r2SCAN meta-GGA gives CaRuO4 in I41/amd an average volume per atom of 14.7 Å³/atom.
r2SCAN meta-GGA predicts that Sr2La3Fe2Nb2P2N7 in I4/mmm, No. 139 has an average volume per atom of 16.5 Å³/atom.
r2SCAN meta-GGA predicts that the nickel zirconium nitride NiZrN2 in I4_1/amd, No. 141 has an average volume per atom of 10.8 Å³/atom.
r2SCAN+rVV10 predicts that the magnesium antimonide MgSb5 in C2/m, No. 12 has an average volume per atom of 31.7 Å³/atom.
r2SCAN meta-GGA gives the lanthanum scandium silicide LaSc3Si3 in Cc, No. 9 an average volume per atom of 21.2 Å³/atom.
r2SCAN meta-GGA predicts that BaSiH6 in R-3m has an average volume per atom of 11.2 Å³/atom.
r2SCAN+rVV10 predicts that the titanium ruthenium sulfide TiRuS3 in Pm, No. 6 has an average volume per atom of 16.6 Å³/atom.
r2SCAN meta-GGA predicts that the yttrium nickel nitride Y3Ni6N in Pmn2_1, No. 31 has an average volume per atom of 15.3 Å³/atom.
r2SCAN meta-GGA predicts that SrScAlTiO6 in R3 has an average volume per atom of 10.8 Å³/atom.
r2SCAN+rVV10 gives BiTa2S7 in P-1 an average volume per atom of 20.4 Å³/atom.
r2SCAN meta-GGA gives the zinc tungsten oxide Zn3WO5 in Cmc2_1, No. 36 an average volume per atom of 11.9 Å³/atom.
r2SCAN+rVV10 gives YZrAsS5 in P1 (no spin) an average volume per atom of 20.9 Å³/atom.
r2SCAN meta-GGA gives intermetallic MnCu4Sn in F-43m, No. 216 an average volume per atom of 13.8 Å³/atom.
r2SCAN meta-GGA predicts that In2MoN2 in P63/mmc has an average volume per atom of 15.6 Å³/atom.
r2SCAN+rVV10 gives MoPNSe3 in C2/m, No. 12 an average volume per atom of 19.7 Å³/atom.
r2SCAN meta-GGA predicts that the scandium nickel indium silicide Sc4Ni2In3Si in P-62m, No. 189 has an average volume per atom of 18.9 Å³/atom.